According to r²SCAN, ScCoGaAl4 [P4/mmm] has a V/N of 15.8 Å3/atom. At the r2SCAN+rVV10 level, Ca7Cl2Se6 [P4/mmm] shows a magnetic moment per atom of 0.00 μ_B/atom. At the PBEsol+U+V (U and V by linear response) level, CsVCl3 [P63/mmc] (element: V) shows a largest magnetic moment on any atom calculated with PBEsol+U+V of 2.47 μB. According to r²SCAN, Bi4Cd4La [C2/m] has a calculated density of 7.77 g cm⁻³, a signed distance to the hull of all other phases (positive above) of 57 meV per atom, a cohesive energy of 2.17 eV per atom and a total DOS at the Fermi energy of 0.30 per eV per atom. According to r²SCAN, FeGa2 [I4/mmm] has a V/N of 15.6 Å3/atom. At the r2SCAN+rVV10 level, As3CsMgMn3 [Pma2] shows a magnetic moment per atom of 0.00 μ_B/atom. At the r²SCAN level, TiMo6Mn [I4/mmm] shows a V/N of 15.2 Å3/atom. According to DD-r2SCANH with spin-orbit coupling, ordered NaCuSe0.75S0.25 [P-6m2] has a calculated band gap of 1.28 eV. In the lab, Mn2N (phase not stated) shows a density of 6.572 g/cm³ (X-ray density). According to r²SCAN, dimanganese nitride [P4/mmm] has a calculated density of 6.07 g cm⁻³, a signed distance to the hull of all other phases (positive above) of 8 meV per atom, a cohesive energy of 4.23 eV per atom and a total DOS at the Fermi energy of 0.41 per eV per atom. According to r2SCAN+rVV10, Cd2I2Te [P3m1] has a calculated density of 5.66 g cm⁻³, a signed distance to the hull of all other phases (positive above) of 101 meV per atom and a cohesive energy of 2.15 eV per atom. According to r2SCAN+D4, ClH4P [P4/nmm] has a calculated density of 1.70 g cm⁻³ and a signed distance to the hull of all other phases (positive above) of -92 meV per atom. At the r2SCAN+U level, CdF4Ni [P2/c] shows a calculated minimum direct band gap of 3.81 eV.